DFT results

At the PBEsol ΔSCF on r2SCAN geometries level, a C–C defect pair (C_{i}–C_{i}) in 4H-silicon carbide (4H polytype, charge 0, on the C site with 4 Si at 1.88 to 1.90 Å, atom: C with 1 C at 1.45 Å and 3 Si at 1.82 to 1.86 Å, bonded to the defect's own C) (remark: such values missed their lab check) shows a carbon 1s core-electron binding energy minus its value at the same site in the defect-free lattice of -0.40 eV and a C 1s core-level binding energy shift relative to the average over C sites in the perfect crystal of -0.42 eV.